{"formula": "N3≡Ga• dangling bond near the SiO2/Al0.25Ga0.75N polar-face interfaces", "case": "0.6 Å into the Al0.25Ga0.75N from interface 1, the metal face, (0001), of Al0.25Ga0.75N against SiO2, total charge 0, reaction: Ga• + H2O → Ga-OH + H", "xc": "r2SCAN+rVV10", "remark": "one path at one site in one model; the released atom ends up bonded, not free; may include a change elsewhere in the stack; the products have a lower arrangement; not checked against measurements", "energy of the transition state relative to the final state [eV]": 0.04}
{"formula": "hydroxylated rutile SnO2(110) with 4.7 on-top OH and 4.7 bridging OH per square nanometre", "case": "reaction O-H* + Sn(NMe2)4 → O-Sn(NMe2)3* + HNMe2 (first ligand exchange), in-plane supercell area 1.29 nm²", "xc": "RPBE//r2SCAN+rVV10", "remark": "r2SCAN+rVV10 missed its lab check on barriers; a barrierless path may exist; other bonds change too; sensitive to the slab's thickness", "energy barrier of the reverse surface reaction, from adsorbed products [eV]": 0.21, "overall kinetic barrier for reaction and desorption (largest cumulative climb between any state and a later one) [eV]": 0.76}
{"formula": "F-terminated Si0.5Ge0.5(100)-(2×1) surface with one F per dimer atom", "case": "etch step (*Ge)SiF3 + HF(g) → *GeH + SiF4(g) (HF breaking the last Si-Ge back bond; once the site has reacted with 2 F2), Si site with initial d(Si–F) = 1.56, 1.59, 1.59 Å and d(Si–Ge) = 2.36 Å, 1.22 nm² supercell", "xc": "rev-vdW-DF2//r2SCAN+rVV10", "remark": "r2SCAN+rVV10 missed its lab check on barriers; a higher saddle may lie on the way; one random arrangement of the alloy; other bonds change too; the saddle covers only a later part of the step; the saddle covers only part of the step", "transition-state energy relative to the adsorbed products [eV]": 1.74}
{"formula": "oxygen vacancy near the a-Al2O3/a-InGa3Zn2O8 interface", "case": "1.1 Å into the amorphous InGa3Zn2O8 from interface 1, total charge +2, reaction: H in the O vacancy + H on a nearby anion → the vacancy + H2", "xc": "HSE", "remark": "one path at one site in one model; not checked against measurements", "energy of the transition state relative to the final state [eV]": 0.62}
{"formula": "a Si dangling bond (backed by two O and one Si) near the interface of SiO2 on Si(110)", "case": "1.4 Å into the amorphous SiO2 from interface 1, total charge 0, reaction: Si-H + H2O → Si-OH + H2", "xc": "r²SCAN", "remark": "one path at one site in one model; the products have a lower arrangement; not checked against measurements", "energy of the transition state relative to the final state [eV]": 1.75, "reaction energy (negative = exothermic) [eV]": -0.09}
{"formula": "OH/H2O-terminated GaN(0001) (3:1 ratio, one ligand on every top Ga)", "case": "etch step *Ga + *OH + HCl(g) → *Ga-Cl + H2O(g) (HCl turning OH into H2O), 1.05 nm² slab cell", "xc": "HSE06-D3(BJ)//r2SCAN+rVV10", "remark": "not checked against measurements; a higher saddle may lie on the way; other bonds change too; the polar slab has an unscreened field; the saddle covers only a later part of the step; the saddle covers only part of the step; the saddle may be that of another motion; the surface is metastable, as it has a lower form", "transition-state energy relative to the adsorbed products [eV]": 0.17}
{"formula": "a Si dangling bond (backed by two Si and one O) near the interface of HfO2/SiO2 on Si(001)", "case": "0.6 Å into the Si from interface 1, the upper (001) face of Si against SiO2, total charge 0, reaction: Si-H + H2O → Si-OH + H2", "xc": "RPBE", "remark": "one path at one site in one model; the products have a lower arrangement; not checked against measurements", "energy of the transition state relative to the final state [eV]": 1.23, "reaction energy (negative = exothermic) [eV]": 1.87}
{"formula": "rutile TiO2(110) after chlorination to a terminal Cl density of 2.6/nm² and a bridging Cl density of 2.6/nm²", "case": "etch step *TiCl2 + *O + HF(g) + H2O(g) → *TiCl2-F + *O-H + H2O(g) (HF splitting its H-F bond over TiCl2 and O, with H2O as the proton's relay), before the step, one Ti at the site has bonded neighbors O at 1.83, 1.84, 1.96, 2.01 Å and Cl at 2.47, 2.50 Å, simulation cell area 1.15 nm²", "xc": "ωB97M-V//r2SCAN+rVV10", "remark": "not checked against measurements; a barrierless path may exist; a higher saddle may lie on the way; includes the strain of a crowded layer; other bonds change too; sensitive to the slab's thickness; the barrier may be largely the molecule's release from another site; the product isn't quite the equation's; the saddle covers only a later part of the step; the saddle covers only part of the step", "transition-state energy relative to the adsorbed products [eV]": 0.33}
{"formula": "a Si dangling bond (backed by two N and one O) near the interface of Si4O5N2 on Si(001)", "case": "4.1 Å into the amorphous Si4O5N2 from interface 1, total charge 0, reaction: Si• + NH3 → Si-NH2 + H", "xc": "RPBE", "remark": "one path at one site in one model; the bonds that change differ from those named; not checked against measurements", "energy of the transition state relative to the final state [eV]": 0.06}
{"formula": "oxygen vacancy near the a-ZrO2/a-SiO2 interface", "case": "2.0 Å into the amorphous ZrO2 from interface 1, total charge +1, reaction: H in the O vacancy → the vacancy + H on a nearby anion", "xc": "HISS", "remark": "one path at one site in one model; the products have a lower arrangement; not checked against measurements", "energy of the transition state relative to the final state [eV]": 0.59, "reaction energy (negative = exothermic) [eV]": 2.42}
{"formula": "DB_Si (Ge2O back-bond configuration) near the Si0.75Ge0.25(001)/SiO2/HfO2 interface (Si0.75Ge0.25 at the in-plane lattice constant of Si)", "case": "0.4 Å into the Si0.75Ge0.25 from interface 4, the lower (001) face of Si0.75Ge0.25 against SiO2, total charge 0, reaction: among the atoms of Si-Cl + H2O, a step that breaks Si-Cl and forms Si-O, Hf-Cl and Cl-H", "xc": "RPBE", "remark": "one path at one site in one model; a more direct path may be much lower; not checked against measurements", "energy of the transition state relative to the final state [eV]": 1.17}
{"formula": "clean tungsten (110) surface", "case": "reaction WCl4* → WCl3* + Cl* (further dissociation; following WCl5 → WCl4* + Cl*; the grafted W is bonded to four W of the surface), in-plane supercell area 1.13 nm²", "xc": "rev-vdW-DF2//r2SCAN+rVV10", "remark": "not checked against measurements; other bonds change too", "ΔE‡_rev [eV]": 1.49}
{"formula": "fluorinated monoclinic ZrO2(-111), with 18.0 F per nm²", "case": "ligand transfer F* + Hacac → acac* + HF, which hands acac to a top Zr atom (originally bonded to 5 F and 3 O), 1.33 nm² cell", "xc": "r2SCAN+rVV10", "remark": "this method missed its lab check on barriers; other bonds change too; the barrier may be largely the molecule's release from another site; the starting site has a lower form; the surface is metastable, as it has a lower form", "transition-state energy relative to the adsorbed products [eV]": 0.68, "overall barrier height with desorption, max(Ej − Ei) for state j after state i [eV]": 1.14}
{"formula": "clean ruthenium (0001) surface", "case": "reaction MoCl4* → MoCl3* + Cl* (further dissociation; following MoCl5 → MoCl4* + Cl*; the grafted Mo is bonded to one Ru of the surface), in-plane supercell area 1.01 nm²", "xc": "rev-vdW-DF2//r2SCAN+rVV10", "remark": "not checked against measurements; other bonds change too", "ΔE‡_rev [eV]": 0.62}
{"formula": "O vacancy near the interface of a-Al2O3 on In2O3(001) in the bixbyite (Ia-3) structure", "case": "2.5 Å into the bixbyite In2O3 from interface 2, total charge +1, reaction: H in the O vacancy → the vacancy + H on a nearby anion", "xc": "HISS", "remark": "one path at one site in one model; the products have a lower arrangement; not checked against measurements", "energy of the transition state relative to the final state [eV]": 0.81, "reaction energy (negative = exothermic) [eV]": 1.27}
{"formula": "SiO2(101) surface (α-cristobalite) bearing 4.9 OH/nm² as single silanols", "case": "reaction O-Ta(NMe2)4* + H → O-Ta(NMe2)3* + HNMe2 (ligand's removal by a hydrogen atom; following O-H* + Ta(NMe2)5 → O-Ta(NMe2)4* + HNMe2; the grafted Ta is bonded to one O of the surface), in-plane supercell area 1.63 nm²", "xc": "RPBE//r2SCAN+rVV10", "remark": "not checked against measurements; other bonds change too", "energy barrier of the reverse surface reaction, from adsorbed products [eV]": 1.43, "overall kinetic barrier for reaction and desorption (largest cumulative climb between any state and a later one) [eV]": 0.36}
{"formula": "oxygen vacancy near the a-Al2O3/a-In3GaZn2O8 interface", "case": "0.4 Å into the amorphous Al2O3 from interface 2, total charge +1, reaction: H in the O vacancy → the vacancy + H on a nearby anion", "xc": "r²SCAN", "remark": "one path at one site in one model; the products have a lower arrangement; not checked against measurements", "energy of the transition state relative to the final state [eV]": 0.49, "reaction energy (negative = exothermic) [eV]": 1.20}
{"formula": "a regular N atom near the interface of nitrided SiO2 on the polar faces of 4H-SiC", "case": "1.1 Å into the amorphous SiO2 from interface 1, the Si face, (0001), of 4H-SiC against nitrided SiO2, total charge +1, reaction: H in a bond of the channel → H on the interface's N", "xc": "r²SCAN", "remark": "one path at one site in one model; the products have a lower arrangement; not checked against measurements", "energy of the transition state relative to the final state [eV]": 1.22, "reaction energy (negative = exothermic) [eV]": -0.75}
{"formula": "ZnO(10-10) (wurtzite, P6_3mc, clean surface)", "case": "etch step PF3(g) → F (on 2 Zn) + PF2 (on 1 O and 1 Zn) (PF3 breaking its P-F bond), A_cell = 1.34 nm²", "xc": "RPBE//r2SCAN+rVV10", "remark": "not checked against measurements; the path starts from an adduct; the saddle covers only a later part of the step; the saddle covers only part of the step", "backward activation energy Ea,b [eV]": 0.05}
{"formula": "ordinary Hf–O bond in the vicinity of the interface of amorphous HfO2 on amorphous InGaZn4O7", "case": "0.9 Å into the amorphous HfO2 from interface 1, total charge 0, reaction: Hf-O + H2 → Hf-H + H-O", "xc": "HISS", "remark": "one path at one site in one model; not checked against measurements", "energy of the transition state relative to the final state [eV]": 1.02}
{"formula": "an O vacancy near the interface of Al2O3 on GaN(0001)", "case": "2.7 Å into the amorphous Al2O3 from interface 1, the Ga face, (0001), of GaN against Al2O3, total charge 0, reaction: the O vacancy + H2 → 2 H on its cations", "xc": "HISS", "remark": "one path at one site in one model; not checked against measurements", "energy of the transition state relative to the final state [eV]": 1.82}
{"formula": "Si(100)-(2×1):Cl with one Cl on each dimer atom", "case": "etch step (*Si)2(*SiCl)Si• + IF5(g) → (*Si)2(*SiCl)SiF + IF4(g) (the dangling bond taking F from IF5), 1.18 nm² slab cell", "xc": "HSE06-D3(BJ)//r2SCAN+rVV10", "remark": "this method missed its lab check on barriers; its electronic state is in doubt; semilocal DFT tends to lower or remove radicals' barriers", "transition-state energy relative to the adsorbed products [eV]": 1.96, "overall barrier height with desorption, max(Ej − Ei) for state j after state i [eV]": 0.35}
{"formula": "(110) face of germanium capped with hydrogen atoms", "case": "reaction SnH4(g) + H* → SnH3* + H2(g) (exchange with a surface group; the two bonds swap partners) at a surface Ge atom, in-plane supercell area 1.36 nm²", "xc": "HSE06-D3(BJ)//r2SCAN+rVV10", "remark": "not checked against measurements; other bonds change too; the product isn't quite the equation's", "energy barrier of the reverse surface reaction, from adsorbed products [eV]": 1.37}
{"formula": "V_N near the interfaces of Si3N4 on polar-terminated Al0.25Ga0.75N", "case": "1.4 Å into the Al0.25Ga0.75N from interface 1, the metal face, (0001), of Al0.25Ga0.75N against Si3N4, total charge +1, reaction: the N vacancy + H2 → 2 H on its cations", "xc": "HSE", "remark": "one path at one site in one model; not checked against measurements", "energy of the transition state relative to the final state [eV]": 1.87}
{"formula": "beta-Si3N4 (0001) surface bearing 6.0 NH2 and 6.0 NH per nm²", "case": "etch step (*N)2SiF2 + H2(g) → (*N)SiHF2 + *NH (H2 breaking the Si-N back bond; once the site has reacted with 1 HF; the site also has a dative bond to *NH2), 1.50 nm² slab cell", "xc": "r2SCAN+rVV10", "remark": "this method missed its lab check on barriers; other bonds change too", "activation barrier in the reverse direction [eV]": 1.62}
{"formula": "O vacancy near the o-Hf0.5Zr0.5O2(100)/a-SiO2 interface", "case": "0.7 Å into the orthorhombic Hf0.5Zr0.5O2 from interface 1, total charge 0, reaction: the O vacancy + H2 → 2 H on its cations", "xc": "HISS", "remark": "one path at one site in one model; the H2 is bound to the site; a doubtful saddle; no saddle lies above both ends; more than one step, with one saddle converged; not checked against measurements", "energy of the transition state relative to the final state [eV]": 2.24}
{"formula": "a-InGaZnO4 surface, OH coverage 6.9 nm⁻²", "case": "reaction O-H* + O-Zr(NEtMe)3* → (O)2Zr(NEtMe)2* + HNEtMe (later ligand exchange; following O-H* + Zr(NEtMe)4 → O-Zr(NEtMe)3* + HNEtMe; the grafted Zr is bonded to one O and one OH of the surface), in-plane supercell area 1.16 nm²", "xc": "r2SCAN+rVV10", "remark": "this method missed its lab check on barriers; a higher saddle may lie on the way; may be largely strain; one patch of a glass that a learned potential made; other bonds change too; the saddle covers only a later part of the step; the saddle may be that of another motion", "energy barrier of the reverse surface reaction, from adsorbed products [eV]": 0.87, "overall kinetic barrier for reaction and desorption (largest cumulative climb between any state and a later one) [eV]": 0.98}
{"formula": "clean GaAs(001) with the c(4×4)β reconstruction", "case": "reaction PH3(g) → PH2* + H* (dissociative adsorption) at the two atoms of one dimer (bare As and bare As), dimer in the middle position of its block, in-plane cell area 1.28 nm²", "xc": "rev-vdW-DF2//r2SCAN+rVV10", "remark": "r2SCAN+rVV10 missed its lab check on barriers; other bonds change too", "ΔE‡_rev [eV]": 0.54}
{"formula": "Ge dangling bond backed by two Si and one Ge near the interface of SiO2 on relaxed Si0.5Ge0.5(001)", "case": "0.9 Å into the Si0.5Ge0.5 from interface 1, total charge +1, reaction: Ge-H + H on an anion → bare Ge + H2", "xc": "r²SCAN", "remark": "one path at one site in one model; the same calculation in HSE06 missed its lab check", "energy of the transition state relative to the final state [eV]": 0.52}
{"formula": "N dangling bond (backed by two Si) near the interface of nitrided SiO2 on Si0.75Ge0.25(110) strained to Si", "case": "0.3 Å into the amorphous SiO2 from interface 2, total charge 0, reaction: N• + H2 → N-H + H", "xc": "r²SCAN", "remark": "one path at one site in one model; the released atom ends up bonded, not free; not checked against measurements", "energy of the transition state relative to the final state [eV]": 1.49}
{"formula": "an O vacancy near the interface of amorphous SiO2 on amorphous InGaZnO4 (model 2)", "case": "0.5 Å into the amorphous SiO2 from interface 2, total charge +1, reaction: H in the O vacancy → the vacancy + H on a nearby anion", "xc": "HSE", "remark": "one path at one site in one model; the products have a lower arrangement; the end differs between HSE06 and r2SCAN; not checked against measurements", "energy of the transition state relative to the final state [eV]": 0.85, "reaction energy (negative = exothermic) [eV]": 1.84}
{"formula": "oxygen vacancy near the a-HfO2/a-InGaZnO4 interface", "case": "0.5 Å into the amorphous InGaZnO4 from interface 2, total charge 0, reaction: the O vacancy + H2 → 2 H on its cations", "xc": "r2SCAN+rVV10", "remark": "one path at one site in one model; the H2 is bound to the site; not checked against measurements", "energy of the transition state relative to the final state [eV]": 0.61}